## InGaZnO₄ quenched into the amorphous state at 3 K ps⁻¹, O atom (bonded to 2 In, 1 Ga and 1 Zn; to 2 In and 1 Ga without the defect; 3.23 Å from the defect) at an O vacancy (charge +2; the missing O was bonded to 2 In and 1 Ga; nearest metals In at 2.0 Å, Ga at 2.1 Å, Ga at 2.5 Å, In at 2.7 Å and Ga at 3.3 Å)
r²SCAN results
remark: not checked against measurements; a learned potential made the glass; without the cell's charged background, about 0.2 eV higher per unit of positive charge; with the core hole its sign may differ
initial-state O 1s binding-energy shift (relative to its element's mean in the defect-free film): -0.06 eV
initial-state O 1s binding-energy shift (relative to the same atom without the defect): 0.16 eV

## perovskite LaLuO3, (110) film at -2% biaxial strain, space group Pnma, pseudocubic axes a ≤ b, single domain at 0 K and fixed strain
r2SCAN+rVV10 with PBEsol's Born charges and ε∞ results
remark: not checked against measurements
mean static permittivity: 27.1
static permittivity normal to the film: 25.3
static permittivity along a: 26.5
static permittivity along b: 26.5
static permittivity along c: 28.2

## interstitial C near the a-HfO₂/a-In₃GaZn₂O₈ interface, 0.9 Å into the amorphous In3GaZn2O8 from interface 2, bonded to 3 O at charge +4, bonded to 1 In + 2 O at charge +2
r²SCAN results
remark: one site in one model; shallow levels aren't counted; includes a wider rearrangement of the stack; its depth differs with its charge
stable charge across the gap of amorphous In3GaZn2O8: 4 e

## 5-atom In cluster on bare β-Mo₂N(001), most stable structure located, not reacted with the substrate
r2SCAN+rVV10 results
remark: this method missed its lab check; the slab's magnetism may be an artefact
binding energy per atom against isolated adatoms (positive if bound): 0.15 eV
energy to detach one atom as an isolated adatom: 0.17 eV
binding energy per atom against free atoms (positive if bound): 3.29 eV
energy to split into adsorbed clusters of 3 and 2 atoms: 0.34 eV

## InP (indium monophosphide) (space group #186), B4 structure, tensile axis ∥ [101̄0], uniaxial stress state
r²SCAN results
shortest In-P distance (among the unstrained crystal's neighbours, at the highest stress): 2.56 Å
longest In-P distance (among the unstrained crystal's neighbours, at the highest stress): 2.88 Å

## hexagonal InN (P63mc) in which Sn substitutes for 1.39% of the In (dopant concentration 4.5×10²⁰ cm⁻³), periodically repeated neutral dopants, lattice constants fixed at the undoped r2SCAN values, no SOC
TASK on r2SCAN geometries results
remark: not checked against measurements
Fermi level above the conduction band edge (undoped host with as many electrons in rigid bands): 1.173 eV
density of states at the Fermi level (undoped host with as many electrons in rigid bands): 9.7e+20 per eV per cm³

## clean GaAs(001)-(2×4)β2, reaction InCl(g) → InCl* (adsorption of a growth species), surface supercell of 2.55 nm²
RPBE//r2SCAN+rVV10 results
remark: not checked against measurements
adsorption energy (negative if bound): -0.52 eV

## iron-doped wurtzite GaN (4.17% of cation sites), unstressed single-domain crystal, disorder represented by a single Ga₄₆Fe₂N₄₈ quasirandom cell
r2SCAN+rVV10 results
remark: this method missed its lab check
piezoelectric constant d33: 2.7 pm/V
piezoelectric constant d31: -1.4 pm/V
piezoelectric constant d15: -3.1 pm/V
piezoelectric constant d33,f of a clamped film (along c): 1.97 pm/V